Computed values

| Formula | Functional | Remark | Distance from the Ni atom to its nearest neighbour, S (charge +1) [Å] | Bader charge of the Ni atom (charge +1) [e] | Distance from the H atom to its nearest neighbour, S (charge +1) [Å] | Height of the H atom above the sheet's outer atomic plane (charge +1) [Å] | Bader charge of the H atom (charge +1) [e] | Distance from the Ni atom to its nearest neighbour, S (charge 0) [Å] |
|---|---|---|---|---|---|---|---|---|
| Ni_W + H adatom pair in a suspended 2H-WS$_{2}$ monolayer | HSE06 | such sites, shapes and spins missed their lab check | 2.20 | 0.51 | 1.35 | 1.16 | 0.03 | 2.28 |